Li4Co3Mn(PO4)4 [Pm]
functional: r2SCAN+U
shear modulus: 52 GPa
Young's modulus: 134 GPa

FeNi4 [I4/m]
functional: r²SCAN
shear modulus: 94 GPa
Young's modulus: 246 GPa

CrCl2F [Immm]
functional: r2SCAN+U+rVV10
shear modulus: 26 GPa
Young's modulus: 63 GPa

GaZr31N32 [Pm-3m]
functional: r²SCAN
shear modulus: 155 GPa
Young's modulus: 388 GPa

RbDyHgTe3 [Cmcm]
functional: r²SCAN
shear modulus: 12 GPa
Young's modulus: 29 GPa

Sm(IO3)3 [P21/c]
functional: r²SCAN
shear modulus: 20 GPa
Young's modulus: 50 GPa

MgZr2Ag [P4mm]
functional: r²SCAN
shear modulus: 37 GPa
Young's modulus: 97 GPa

Ca2Pd2Al [C2/c]
functional: LDA
shear modulus: 32 GPa
Young's modulus: 85 GPa

Ba3In2O5F2 [I4/mmm]
functional: r2SCAN+rVV10
shear modulus: 39 GPa
Young's modulus: 104 GPa

Ba3CaSn2O6 [P-3m1]
functional: r²SCAN
shear modulus: 36 GPa
Young's modulus: 92 GPa

Mg14ZnAl [P-6m2]
functional: r²SCAN
shear modulus: 23 GPa
Young's modulus: 59 GPa

Ru15GeB24 [P3m1]
functional: r²SCAN
shear modulus: 156 GPa
Young's modulus: 400 GPa

TlLu7Y8O16(O2)8 [Cm]
functional: r²SCAN
shear modulus: 68 GPa
Young's modulus: 179 GPa

DyCoSi2 [Cmcm]
functional: r²SCAN
shear modulus: 67 GPa
Young's modulus: 172 GPa

Na2OsO5 [P2_1/c]
functional: r²SCAN
shear modulus: 20 GPa
Young's modulus: 52 GPa

SnGeO4 [I4_1md]
functional: r²SCAN
shear modulus: 107 GPa
Young's modulus: 277 GPa

α-P4S3 [Pnma]
functional: r2SCAN+rVV10
shear modulus: 6 GPa
Young's modulus: 15 GPa

Co2ZrSn [P4/mmm]
functional: r²SCAN
shear modulus: 60 GPa
Young's modulus: 157 GPa

Ti3CSb [Imma]
functional: r²SCAN
shear modulus: 67 GPa
Young's modulus: 176 GPa

Ir3Zn5 [Cmmm]
functional: r²SCAN
shear modulus: 66 GPa
Young's modulus: 177 GPa

La2Pt7Al12 [P-6]
functional: r²SCAN
shear modulus: 55 GPa
Young's modulus: 146 GPa

calcium metaborate(I)
functional: r²SCAN
shear modulus: 41 GPa
Young's modulus: 106 GPa

Mn5O8 [C2/m]
functional: r2SCAN+U+rVV10
shear modulus: 62 GPa
Young's modulus: 165 GPa

CaPtSi3 [I4mm]
functional: r²SCAN
shear modulus: 50 GPa
Young's modulus: 130 GPa